Calculated properties

According to PBEsol, InGa₆As₇ (No. 119) has a bulk modulus K of 67 GPa. At the PBEsol level, K₂PtSeS (No. 15) shows a bulk modulus K of 35 GPa. According to PET-OMat-S (machine-learned potential), RuZn₂Ga (No. 194) has a bulk modulus K of 109 GPa. According to PET-OMAD-S (machine-learned potential), TaW₂Ru (No. 6) has a bulk modulus K of 274 GPa. At the PBEsol level, HfAuAl (No. 216) shows a bulk modulus K of 136 GPa. At the PBEsol level, Cs₂TlIrCl₆ (No. 225) shows a bulk modulus K of 25 GPa. According to PBEsol, Mg₄CoNiO₆ (No. 12) has a bulk modulus K of 175 GPa. According to SevenNet-l3i5 (machine-learned potential), MoTi₃C₂Si₂ (No. 25) has a bulk modulus K of 150 GPa.